Mg$_3$HgS$_2$Se$_2$ (R3m, No. 160)
functional: GGA-PBEsol
energy of formation: -1.00 eV per atom

Sc$_3$CoAl$_3$Ge$_2$ (P-62m, No. 189), +0.5% biaxial strain parallel to (10-10)
functional: SCAN+rVV10
density of states within about 0.2 eV of the Fermi level: 0.285 states/eV per atom
energy relative to the unstrained cell: 0.419 meV/atom
mean in-plane stress, positive in tension: 1.208 GPa

CsKPdSi$_2$ (P-6m2, No. 187)
functional: GGA-PBEsol
energy of formation: 0.03 eV per atom

RaSrSTe (R3m), +1% uniaxial strain along [0001]
functional: PET-MAD-S 1.6 (machine-learned potential)
volume: 36.6 Å³ per atom

VF$_4$ (vanadium tetrafluoride) (P2$_1$/c, No. 14)
functional: r²SCAN
net moment: 0.20 μB per atom

NbVIr2O8 (Immm)
functional: SevenNet-0 (machine-learned potential)
volume: 11.3 Å³ per atom

TiN (titanium nitride) (P6$_3$/mmc, No. 194), input structure in space group P63/mmc
functional: GGA-PBEsol
resistivity at 300 K: 17.4 μΩ cm
experiment: TiN (phase not stated): resistivity 22 μΩ cm (ceramic, 293 K, sintered body)

Nb$_4$B$_2$SnSe (P-6m2, No. 187)
functional: r²SCAN
density of states within about 0.2 eV of the Fermi level: 0.358 states/eV per atom

Sr$_2$Ir$_2$AlSi (P4mm, No. 99), -4.5% biaxial strain parallel to (001)
functional: LDA
theoretical band gap: 0.00 eV

Ba$_2$TaVN$_6$ (Amm2, No. 38)
functional: HSE12s
mean electron mass: 0.73 electron masses

RbMg4PAs2 (P4/mmm), on the lattice of CsMg4PAs2
functional: HSE
theoretical band gap: 1.97 eV

B1 vanadium carbide
functional: PBEsol+DMFT
largest lasting moment of a d shell in the paramagnet: 0.108 μB
largest instantaneous moment of a d shell: 1.719 μB
mass enhancement of the quasiparticles: 1.172

Al$_2$BP$_2$As (P3m1, No. 156)
functional: mBJ
remark: doubtful
mean electron mass: 0.40 electron masses

Ag$_3$B (P6$_3$22, No. 182)
functional: vdW-DF-cx
energy of formation: 0.49 eV per atom

Ba$_2$Au (R-3m, No. 166)
functional: r²SCAN
density of states within about 0.2 eV of the Fermi level: 0.922 states/eV per atom
mean Fermi velocity: 3.849 10⁵ m/s
Drude plasma energy (mean over directions): 2.922 eV
Drude plasma energy (in the basal plane): 2.753 eV
Drude plasma energy (along c): 3.234 eV
resistivity times mean free path, ρλ (mean over directions): 24.14 10⁻¹⁶ Ω m²

VMoPt4 (Pmmm)
functional: r²SCAN
remark: without LO-TO splitting
top optical phonon: 228 cm⁻¹

RuIr$_4$ (R-3m, No. 166)
functional: GGA-PBEsol
lowest optical phonon at the zone centre (negative if imaginary): 82.17 cm⁻¹

Sr$_2$Au$_2$MgO$_2$Se$_2$ (I4/mmm, No. 139)
functional: GGA-PBEsol
elastic constant C44: 28.86 GPa
Poisson's ratio (Hill average): 0.308
longitudinal speed of sound in a polycrystal: 3.978 km/s
transverse speed of sound in a polycrystal: 2.095 km/s
elastic Debye temperature: 267.0 K

Fe$_3$GaSn$_2$ (P6/mmm, No. 191)
functional: LAK
net moment: 0.00 μB per atom

NbFeAs (F-43m, No. 216)
functional: GGA-PBEsol
theoretical smallest direct gap: 1.321 eV

Ti$_5$In (P-62m, No. 189), +0.5% biaxial strain parallel to (0001)
functional: HSE
density of states within about 0.2 eV of the Fermi level: 0.562 states/eV per atom
energy relative to the unstrained cell: 0.712 meV/atom
mean in-plane stress, positive in tension: 1.295 GPa

Mn2GeS4 (I-42m)
functional: LDA
energy of formation: -0.57 eV per atom

C$_2$N$_2$ (dicyanogen) (Pbca, No. 61), pressurized to 1 GPa
functional: RS-DDH
theoretical smallest direct gap: 8.063 eV

Na2Li2CaP2 (R-3m)
functional: r2SCAN+D4
mean electronic relative permittivity: 6.516
long-wavelength refractive index (mean over directions): 2.553

Rh3In (Pm-3m)
functional: SG4
density of states within about 0.2 eV of the Fermi level: 1.156 states/eV per atom
mean Fermi velocity: 2.893 10⁵ m/s

Ti$_3$Ga$_5$ (Pmmm, No. 47)
functional: MACE-MPA-0 (machine-learned potential)
shear modulus (Hill average): 63.52 GPa
Young's modulus (Hill average): 160.9 GPa
Poisson's ratio (Hill average): 0.267
longitudinal speed of sound in a polycrystal: 5.558 km/s
transverse speed of sound in a polycrystal: 3.136 km/s
elastic Debye temperature: 413.7 K

Na$_2$HfSeO$_6$ (R-3, No. 148)
functional: GGA-PBEsol
bulk modulus: 154 GPa

SnPb3STeSe2 (Pmm2, no. 25)
functional: optB88-vdW
remark: doubtful: it includes the strain energy of another functional's geometry
energy of formation: -0.52 eV per atom

HfSe$_2$Br$_2$ (C2/m, No. 12)
functional: r2SCAN+D3(BJ)-ATM
volume: 27.5 Å³ per atom

CaY$_3$Pt$_4$Zn$_2$ (C2, No. 5), at the lattice parameters of CaY$_3$Pt$_4$Cd$_2$
functional: HSE
density of states within about 0.2 eV of the Fermi level: 0.422 states/eV per atom

Ca4SnGeP4 (Cm)
functional: GGA-PBEsol
remark: doubtful: the cell and its end members may not have kept one structure
energy of mixing from Ca2GeP2 and Ca2SnP2 in the Cmc21 structure: 5.905 meV/atom

Ni$_2$Pt$_2$Al (C2/m, No. 12)
functional: EAM (force field)
highest zone-centre vibration of the computed cell: 306.9 cm⁻¹
energy of mixing from Ni4Al and Pt4Al in the I4/m structure: -96.70 meV/atom